Simulation summary

Within r2SCAN on r2SCAN+rVV10 geometries, an N atom (in N2; bonded to N, and to Ta of the surface) of reacted N2O (split into N2 (on Ta) and O (on Ta)) on uncovered, distorted (100) face of TaN in its cubic phase (coverage 0.65 × 10¹⁴ cm⁻²) (remark: the thin slab distorts; the surface is metastable, as it has a lower form; other products may be lower) is found to have an atoms-in-molecules (AIM) charge on N in the ground state of -0.54 e, a final-state Bader charge of N, including the core-hole charge of -0.88 e and an increase in the adsorbate's Bader electron population with the core hole (an overestimate of the charge transfer) of 1.06.

Within r2SCAN on r2SCAN+rVV10 geometries, an N atom (in C10H24MoN3; bonded to 2 C and Mo, and to Hf of the surface) of the adsorbed product of the step O-H* + Mo(NtBu)2(NMe2)2 → O-Mo(NtBu)2(NMe2)* + HNMe2 on hydroxylated (-111) face of monoclinic-phase HfO2 bearing 2.3 terminal and 2.3 bridging OH groups per square nanometer (coverage 0.76 × 10¹⁴ cm⁻²) (remark: the product may have lower forms) is found to have an atoms-in-molecules (AIM) charge on N in the ground state of -1.25 e, a final-state Bader charge of N, including the core-hole charge of -1.19 e and an increase in the adsorbate's Bader electron population with the core hole (an overestimate of the charge transfer) of 0.24.

Within r2SCAN on r2SCAN+rVV10 geometries, an N atom (in C7H13HfN2; bonded to 2 C and Hf; accepting an H bond from O) of the adsorbed product of the step O-Hf(C5H5)(NMe2)2* + NH3 → O-Hf(C5H5)(NH2)(NMe2)* + HNMe2 (earlier: HfCp(NMe2)3 binds at O-H and loses NMe2 as HNMe2) on α-cristobalite SiO2(101) with 4.9 single silanols per nm² (coverage 0.61 per nm²) (remark: the product may have lower forms) is found to have an atoms-in-molecules (AIM) charge on N in the ground state of -1.28 e, a final-state Bader charge of N, including the core-hole charge of -1.20 e and an increase in the adsorbate's Bader electron population with the core hole (an overestimate of the charge transfer) of 0.13.

A surface N atom (bonded to 3 Al, and to Si of the adsorbate; 0.2 Å above the adsorbate-free surface's top heavy atom) beside reacted SiCl4 (split into Cl3Si (on Al and N) and Cl (on Al)) on bare AlN(10-10) (coverage 1.08 per nm²) was studied in r2SCAN on r2SCAN+rVV10 geometries (remark: other products may be lower), where its atoms-in-molecules (AIM) charge on N in the ground state equals -2.35 e and its final-state Bader charge of N, including the core-hole charge equals -1.76 e.

A surface N atom (bonded to Si, and to W of the adsorbate; accepting an H bond from N; level with the adsorbate-free surface's top heavy atom) beside the adsorbed product of the step N-H* + WCl5 → N-WCl4* + HCl on NH2/NH-terminated β-Si3N4(0001) with 6.0 NH2 nm⁻² and 6.0 NH nm⁻² (coverage 0.67 × 10¹⁴ cm⁻²) was studied in r2SCAN on r2SCAN+rVV10 geometries (remark: the product may have lower forms), where its atoms-in-molecules (AIM) charge on N in the ground state equals -1.50 e and its final-state Bader charge of N, including the core-hole charge equals -1.26 e.

Within r2SCAN on r2SCAN+rVV10 geometries, an N atom (bonded to 2 C and Hf) of intact adsorbed Hf(NMe2)4 on clean Si-Co-Si trilayer-terminated CoSi2(111) (coverage 0.91 × 10¹⁴ cm⁻²) is found to have an atoms-in-molecules (AIM) charge on N in the ground state of -1.28 e.

Within r²SCAN, an N atom (bonded to 6 Ti at 2.10 to 2.15 Å; 3.0 Å from the defect's centre; 2.2 Å into the electrode from the electrode's outer plane) at an N vacancy (4.3 Å into the electrode from the electrode's outer plane) in a stack of amorphous Al2O3 capacitor with TiN(001) electrodes and 5.2 excess O atoms per nm² (remark: one small model of the interface; the stack has a lower, rebuilt form) is found to have a nitrogen net charge from Bader partitioning of the ground-state density of -1.85 e.

Within r2SCAN on r2SCAN+rVV10 geometries, an N atom (in H3N2; bonded to 2 H and N, and to Mo of the surface) of the adsorbed product of the step N2H4 → NHNH2* + H* (N2H4 dissociates at a bond to H) on adsorbate-free Mo (110) facet (coverage 0.89 × 10¹⁴ cm⁻²) (remark: the product may have lower forms) is found to have an atoms-in-molecules (AIM) charge on N in the ground state of -0.85 e, a final-state Bader charge of N, including the core-hole charge of -1.04 e and an increase in the adsorbate's Bader electron population with the core hole (an overestimate of the charge transfer) of 0.59.

The V_Ga–F_i complex in gallium nitride (charge -2, atom: N with 3 Ga at 1.84 Å, 2.6 Å from the defect) was studied in r²SCAN, where its QTAIM atomic charge of N in the ground state equals -1.58 e and its change in N Bader charge relative to the perfect crystal equals 0.03 e.

Si on B's site in BN (F-43m) (charge -1) was studied in r²SCAN, where its average net Bader charge of 2 nitrogen atoms at a distance of 3.9 Å from the defect centre equals -2.16 e, its average net Bader charge of 2 boron atoms at a distance of 4.4 Å from the defect centre equals 2.20 e and its average net Bader charge of 2 boron atoms at a distance of 5.0 Å from the defect centre equals 2.20 e.

An N atom (bonded to 2 C and Si, and to Al of the surface) of intact adsorbed SiH3(NiPr2) on amorphous Al2O3 with 7.2 F atoms/nm² (coverage 0.90 × 10¹⁴ cm⁻²) was studied in r2SCAN on r2SCAN+rVV10 geometries (remark: one small patch, and a learned potential made the glass; the surface is metastable, as it has a lower form; a bond of the surface opens), where its atoms-in-molecules (AIM) charge on N in the ground state equals -1.55 e, its final-state Bader charge of N, including the core-hole charge equals -1.34 e and its increase in the adsorbate's Bader electron population with the core hole (an overestimate of the charge transfer) equals 0.12.

Within r²SCAN, an N atom (bonded to 5 Ta at 2.18 to 2.25 Å and 1 Hf at 2.49 Å; in the electrode's outer plane) in a stack of amorphous HfO2 between TaN(001) electrodes with 4.8 more O per nm² (remark: one small model of the interface; the stack has a lower, rebuilt form) is found to have a nitrogen net charge from Bader partitioning of the ground-state density of -1.82 e.

A surface N atom (bonded to 5 Ti, and to Si of the adsorbate; 0.3 Å above the adsorbate-free surface's top heavy atom) beside the adsorbed product of the step SiMe3(NMe2) → SiMe3* + NMe2* on bare TiN(100) surface (coverage 0.86 × 10¹⁴ cm⁻²) was studied in r2SCAN on r2SCAN+rVV10 geometries (remark: the product may have lower forms), where its atoms-in-molecules (AIM) charge on N in the ground state equals -2.09 e and its final-state Bader charge of N, including the core-hole charge equals -1.67 e.

Within r²SCAN, substitutional N solute on the Te site at a coherent (111) twin boundary in cadmium telluride (F-43m) (rotational twin, charge state -1) is found to have a net atomic charge of N from Bader analysis, site nearest the fault plane of -1.33 e, a dNN(N), site closest to fault plane of 2.19 Å, a Bader charge of N far from the fault of -1.32 e and a shortest interatomic distance to N at a site far from the fault of 2.189 Å.

An N atom (bonded to 2 C) of gaseous N,N'-diisopropylformamidine (HiPr-fmd) (free gas-phase molecule) was studied in r2SCAN on r2SCAN+rVV10 geometries, where its atoms-in-molecules (AIM) charge on N in the ground state equals -1.29 e and its final-state Bader charge of N, including the core-hole charge equals -1.16 e.

An N atom (bonded to 2 C and Ta; one of 2 alike) of intact adsorbed Ta(NMe2)5 on bare Ru(0001) (coverage 0.99 per nm²) was studied in r2SCAN on r2SCAN+rVV10 geometries (remark: at best metastable, as a reacted form is lower), where its atoms-in-molecules (AIM) charge on N in the ground state equals -1.23 e and its range of initial-state N 1s core-level shifts among like atoms (max − min) equals 0.26 eV.

Within r2SCAN on r2SCAN+rVV10 geometries, an N atom (in C2H6N; bonded to 2 C, and to Zn of the surface) of the adsorbed product of the step Hf(NMe2)4 → Hf(NMe2)3* + NMe2* on clean (10-10) surface of wurtzite ZnO (coverage 0.75 × 10¹⁴ cm⁻²) (remark: the product may have lower forms) is found to have an atoms-in-molecules (AIM) charge on N in the ground state of -1.22 e, a final-state Bader charge of N, including the core-hole charge of -1.17 e and an increase in the adsorbate's Bader electron population with the core hole (an overestimate of the charge transfer) of 0.30.